formula, symmetry, functional, formation energy [eV/atom]
MoPd4, R-3m, HSE, -0.05